Simulation summary

Compound	Symmetry	System	Theory	Remark	Result
CaGa2SiO6	Cc	-	DFT (PBEsol)	-	volume 11.2 Å³/atom
C6H12N2O8	P-1	at 4 GPa	HISS	doubtful	electron effective mass 3.49 m_e
trigonal SnMo₂S₈	P3̄m1	-	rev-vdW-DF2	-	volume 25.8 Å³/atom
monoclinic Sr₂Ni₂CP₂	C2/m	-	MACE-MPA-0 (machine-learned potential)	without LO-TO splitting	highest zone-center phonon 756 cm-1
monoclinic HfZrTiPtS₈	P2/m	-	SCAN	-	calculated band gap 0.56 eV
tetragonal Sr₂TiPtO₆	P4/mcc	-	MACE-MPA-0 (machine-learned potential)	-	volume 12.6 Å³/atom
monoclinic AgCd₂GaS₄	Pm	-	MS-PBEl	-	formation energy -0.44 eV/atom
monoclinic Pd₂TeSe₃	Pc	-	DFT (r2SCAN)	doubtful: it includes the strain energy of another functional's geometry	formation energy -0.28 eV/atom
trigonal LaTiO₃	P3m1	-	revTPSS	doubtful: it includes the strain energy of another functional's geometry	formation energy -2.90 eV/atom
orthorhombic Mn₅Au	Cmmm	-	MACE-MPA-0 (machine-learned potential)	-	elastic Debye temperature 333.8 K
monoclinic Sc₆TeO₄	C2/m	-	DFT (PBEsol)	-	formation energy -2.23 eV/atom
orthorhombic UO₂Br	Cmcm	+1.6% uniaxial strain along [100]	LDA+U+SOC	-	calculated band gap 1.49 eV
rhombohedral Al₅NAs₂Sb₂	R3m	-	MACE-MPA-0 (machine-learned potential)	-	formation energy -0.23 eV/atom
H-type La₂Si₂O₇	-	+0.8% uniaxial strain along [010]	DFT (r2SCAN)	without LO-TO splitting	highest zone-center phonon 1029 cm-1
orthorhombic Ti₂WRu₃Si₃	Amm2	on the lattice of Zr2WRu3Si3	DFT (LDA)	-	density of states within about 0.2 eV of the Fermi level 0.723 states/eV per atom
Sc8C2N2Se3S	C2/m	-	DFT (r2SCAN)	-	lattice constant a 11.98 Å; lattice constant b 6.926 Å; lattice constant c 7.237 Å; density 4.515 g/cm³; mean distance to the nearest neighbour 2.415 Å; β of the conventional cell 123.5 °
Ni10SnSiSe4	Cmmm	-	r2SCAN+rVV10	-	density of states within about 0.4 eV of the Fermi level 0.575 states/eV per atom
tetragonal Hf₃Mn₂Pd	P4/mmm	+2% biaxial strain in the (110) plane, other dimensions held	DFT (r2SCAN)	-	density of states within about 0.2 eV of the Fermi level 0.424 states/eV per atom; mean in-plane stress, positive in tension 7.190 GPa
orthorhombic Mn₃Co₅	Pmm2	-	DFT (PBEsol)	-	density of states within about 0.2 eV of the Fermi level 1.246 states/eV per atom; spin polarisation near the Fermi level 10.89 %; largest spin moment on one atom 1.005 μB
SnS₂	-	2D slab, +3% biaxial strain in its plane	PET-OMat-S (machine-learned potential)	-	energy relative to the unstrained cell 17.38 meV/atom; mean in-plane stress, positive in tension 2.186 N/m
tetragonal MgNi₂O₄	I4₁/a	spins alternating (110) planes	DFT (PBEsol)	-	density 4.958 g/cm³; mean distance to the nearest neighbour 1.883 Å
orthorhombic AgC₄N₃	Ima2	-	MS1	-	calculated band gap 3.84 eV
monoclinic BaSrBi₄O₈	Cm	-	TASK	doubtful	hole mass (harmonic mean over directions) 1.536 m_e
1T-SiTe2	P-3m1	-	r2SCAN+D3(BJ)	-	density of states within about 0.2 eV of the Fermi level 0.396 states/eV per atom; mean Fermi velocity 5.184 10⁵ m/s
monoclinic LuHO₂	P2₁/m	-	DFT (PBEsol)	-	mean distance from the Lu site to its 7 nearest neighbours 2.277 Å
triclinic InSeO₃F	P1̄	-	SevenNet-0 (machine-learned potential)	-	volume 15.6 Å³/atom
trigonal TaMoN₂	P3̄m1	-	MACE-MPA-0 (machine-learned potential)	-	volume 10.5 Å³/atom
rhombohedral Sr₂BiI	R3̄m	-	hybrid DFT (HSE06)	-	calculated band gap 1.60 eV
trigonal TiGe₂O₆	P3̄1m	-	MACE-MPA-0 (machine-learned potential)	-	formation energy -2.19 eV/atom
hexagonal LuCu₂Al₃	P6/mmm	-	DFT (r2SCAN)	-	volume 16.0 Å³/atom
BaNiPb2	Cmcm	-1% uniaxial strain along [100]	DFT (r2SCAN)	-	density of states within about 0.2 eV of the Fermi level 0.649 states/eV per atom; energy relative to the unstrained cell 0.508 meV/atom; uniaxial stress, positive in tension -0.554 GPa
CsRb3P2Br10	Pmm2	on the lattice of CsRb3P2Cl10	hybrid DFT (HSE06)	-	bulk modulus 21 GPa